Simulation summary

Cd2Sc2InGaO8 (space group C2/m), -3% biaxial strain in the (010) plane by DFT-PBE (remark: doubtful) -> calculated bandgap energy 1.75 eV
In2PAs (space group P-4m2), -1.5% biaxial strain in the (001) plane by PET-OMAD-S (machine-learned potential) (remark: without LO-TO splitting) -> top zone-centre optical mode 303 cm⁻¹
CsCl-type caesium iodide (space group Pm-3m) by DFT-PBE -> static dielectric constant ε0 9.2; vs observed: static permittivity = 6.59
Ba2GeVS6 (space group P-3m1) by DFT-r2SCAN -> calculated bandgap energy 0.15 eV
HgZnSe2 (space group P3m1) by PBE+D3(BJ) (remark: without LO-TO splitting) -> top zone-centre optical mode 210 cm⁻¹
InGaN2 (space group P63mc) by DFT-PBEsol (remark: doubtful: the gap is so narrow that the bands may be inverted) -> me* 0.07 m0
SiC (space group Imm2) by revPBE -> formation energy from the elements 0.46 eV per atom; vs observed: SiC (phase not stated): formation enthalpy = -65.3 kJ/mol, or -0.338 eV/atom (298 K, marked uncertain)
TiNi2In (space group Fm-3m) by DFT (LDA) -> near-Fermi-level density of states (DOS, window half-width ≈ 0.2 eV) 0.841 states/eV per atom, Fermi velocity averaged over the Fermi surface 2.873 10⁵ m/s
CoCu (space group P-6m2) by MEAM (force field) -> cell volume per atom 11.6 Å³ per atom
lithium hexafluoroplatinate(IV) (space group P42/mnm) by DFT-PBE (remark: doubtful) -> harmonic average of the effective mass of holes over crystal directions 7.468 m0
α-stannous selenide by DFT (LDA) -> structural energy difference relative to the Cmcm form -0.92 meV/atom
SnPtS4, sheet by DFT-PBEsol -> ionization potential (IP) 6.07 eV